Calculated properties

## Mg2TiSiO6 (R3), +1.6% biaxial strain in the (10-10) plane
mBJ results
calculated smallest direct gap: 4.560 eV

## KPb2PCl2 (P-6m2), P = 2 GPa
PBE+D3(BJ) results
volume: 27.4 Å³ per atom

## GeBiSbSe4 (R3m)
DFT-LDA results
remark: doubtful: the gap is so narrow that the bands may be inverted
electron effective mass: 0.13 electron masses

## BaCaRu2O6 (Imm2)
PW91 results
density of states within about 0.2 eV of the Fermi level: 0.496 states/eV per atom
spin polarisation near the Fermi level: -16.10 %
largest spin moment on one atom: 1.170 μB

## Sn2GeMgO4, sheet, uniaxially strained by +1.6% along a shortest lattice vector
GGA-PBE results
remark: doubtful
ionization energy: 4.57 eV

## Sn3V2O8, sheet, biaxial strain ε∥ = +2.4%
GGA-PBE results
electron affinity: 3.50 eV

## RbKCoO2 (P212121)
r²SCAN results
magnetic moment: 0.00 μB per atom

## SrFe2OS2 (Pmmn)
DFT-LDA results
remark: doubtful: it includes the strain energy of another functional's geometry
formation energy: -1.27 eV per atom

## Zn5S4Te (I-4m2)
vdW-DF-cx results
calculated band gap: 1.27 eV

## K2SeO (P63mc), +0.8% uniaxial strain along [0001]
DFT-LDA results
volume: 22.9 Å³ per atom

## Co3IrSi8 (Cmmm)
GFN1-xTB (tight binding) results
remark: without LO-TO splitting
highest zone-center phonon: 403 cm⁻¹

## Ag2MnSnS4 (I-42m)
DFT-LDA results
magnetic moment: 0.61 μB per atom

## Cs2PbSnBr6 (P4/mmm)
GGA-PBE results
lattice constant a: 5.963 Å
lattice constant c: 11.92 Å
density: 4.198 g/cm³
mean distance to the nearest neighbour: 3.209 Å

## MgZn2S3 (P3m1), +2% (0001) biaxial strain
DFT-LDA results
lowest optical phonon at the zone centre (negative if imaginary): 62.53 cm⁻¹

## NaCuNb2O6 (R3)
WC results
remark: doubtful
electron effective mass: 1.02 electron masses

## spinel Ni3S4
r²SCAN results
density of states within about 0.4 eV of the Fermi level: 0.550 states/eV per atom

## CuPt-ordered In2PAs, uniaxial [0001] strain of -0.5%
GGA-PBEsol results
energy relative to the unstrained cell: 0.199 meV/atom
uniaxial stress, positive in tension: -0.469 GPa

## SnReSe4 (P-6m2), on the lattice of SnReS4
rev-vdW-DF2 results
density of states within about 0.2 eV of the Fermi level: 0.687 states/eV per atom

## NbWSe4 (P-6m2), -3.6% (0001) biaxial strain
PBE+D3(BJ) results
lattice constant a: 3.227 Å
lattice constant c: 12.84 Å
density: 8.499 g/cm³
mean distance to the nearest neighbour: 2.543 Å
shortest distance from W to its first shell of neighbours: 2.525 Å
longest distance from W to its first shell of neighbours: 2.525 Å

## C49 ZrSi2
vdW-DF2 results
density of states within about 0.2 eV of the Fermi level: 0.281 states/eV per atom

## CdZnF4, sheet, uniaxial Δa/a0 = +3.6% at fixed transverse dimensions, with a the shortest lattice vector
GGA-PBEsol results
calculated smallest direct gap: 3.946 eV

## PdNi3Ge2Si2 (Pm), +2% biaxial strain in the (001) plane
PET-MAD-S 1.6 (machine-learned potential) results
volume: 13.6 Å³ per atom

## LiCr2InF8 (I422)
LDA+U results
magnetic moment: 0.67 μB per atom

## SiSn (P63mc)
RPBE results
remark: doubtful: it includes the strain energy of another functional's geometry
formation energy: 0.16 eV per atom